Calculations on SrCu₁₀In in Pmmm, no. 47 with DFT-r2SCAN yield a volume-normalised absorption cross-section of a small spherical particle in water over 400–700 nm of 22 μm²/μm³ and a volume-normalised absorption cross-section of a small spherical particle in water over 700–1350 nm of 3.3 μm²/μm³.
Calculations on PaCuPO in P4/nmm, no. 129 with DFT-r2SCAN yield a volume-normalised absorption cross-section of a small spherical particle in water over 400–700 nm of 16 μm²/μm³ and a volume-normalised absorption cross-section of a small spherical particle in water over 700–1350 nm of 5.5 μm²/μm³.
Calculations on ordered Hf₁.₅Zr₀.₅CSb in P3m1, no. 156 with DFT-r2SCAN yield a volume-normalised absorption cross-section of a small spherical particle in water over 400–700 nm of 17 μm²/μm³ and a volume-normalised absorption cross-section of a small spherical particle in water over 700–1350 nm of 5.6 μm²/μm³.
With DFT-r2SCAN, we obtain for SrAlF₆ in R3̄m, no. 166 a volume-normalised absorption cross-section of a small spherical particle in water over 400–700 nm of 3.3 μm²/μm³ and a volume-normalised absorption cross-section of a small spherical particle in water over 700–1350 nm of 20 μm²/μm³.